Computed values

Calculations on cleavage through a sheet of Cr on Co sites in the (111) plane of CoSi2 in Fm-3m (fluorite-type structure, 2.05 Cr per nm² or 1 per 4 primitive cells of the plane, neutral cell, cut between atomic planes 1.53 Å apart, with Si outermost on both sides, with Cr on the relaxed surface after cleaving) with r2SCAN meta-GGA yield a work function Φ (of the face with Cr) of 4.9 eV.